DFT-r2SCAN gives CaLa2MgFe [P4/mmm] (remark: With all its spins parallel, the crystal lies 14 meV per spin above this order in r2SCAN, which is far less than in the model. So its spins don't follow the model, and none of these values can be relied on) a ⟨μ_spin(Fe)⟩ including induced moments of 1.02 μ_B. r2SCAN shifted to the HSE06 gap gives BaRu2O6 [P-31m] a n(E ⊥ c) at 589 nm of 3.11 and a real part of the refractive index for E ∥ c at 589 nm of 2.38. DFT-r2SCAN predicts that LaIr2P2 [P4/nmm] has an EFG tensor eigenvalue Vzz for La of -0.94 ×10²¹ V/m², an electric field gradient asymmetry η at the lanthanum nucleus of 0.00, a La quadrupolar coupling magnitude of 4.67 MHz and a frequency of the uppermost La NQR line of 1.00 MHz. DFT-r2SCAN predicts that Ca5Pd6P6 (calcium palladium phosphide) [Pmma] has a calculated Eg of 0.00 eV.